DFT results

* Cr4AgZnS8 (I-4m2): vdW-DF-C09 density of states within about 0.4 eV of the Fermi level 0.347 states/eV per atom, spin polarisation near the Fermi level 87.58 %, largest spin moment on one atom 2.680 μB
* MgPt4PdSb (P4/mmm, no. 123), neutral Mg vacancy, 28-atom cell: r²SCAN density of states within about 0.4 eV of the Fermi level 0.505 states/eV per atom